Simulation summary

compound, space group, system, theory, result
MgZn4Se2Te3, C2/m, at 1.5 GPa, DFT-PBEsol, density of states within about 0.2 eV of the Fermi level 0.299 states/eV per atom
trigonal magnesium niobium oxide Mg₃Nb₆O₁₁, #164, "(101̄0) biaxial strain, ε = -0.75%", evGW@r2SCAN, computed smallest direct gap 1.914 eV